Computed values

Within PBEsol, a cluster of 3 Pt atoms on a MoTe₂ monolayer (putative global minimum, unreacted with the surface) (remark: the same calculation in r2SCAN+rVV10 missed its lab check) is found to have a binding energy per atom relative to isolated adatoms (positive = bound) of 0.31 eV, an E_detach (one atom to an isolated adatom) of 0.92 eV and an energy per atom relative to the bulk metal of 2.11 eV.